First-principles data

lead cadmium telluride Pb3CdTe4 (space group R-3m), (11-20) surface, slab thickness = 11.2 Å by PBEsol -> surface energy γ 0.4 J/m2
MnP-type NiGe (100), slab thickness = 10.6 Å by r2SCAN (remark: doubtful: it includes the strain energy of another functional's geometry) -> surface energy γ 2.0 J/m2
iridarsenite (IrAs2) (space group P21/c), (001) surface, 8.5 Å film by PBEsol -> surface energy γ 1.4 J/m2
potassium silver indium selenide KAgIn2Se2 (space group P-3m1), (11-20) surface, slab thickness = 8.1 Å by SevenNet-0 (machine-learned potential) -> surface energy γ 0.2 J/m2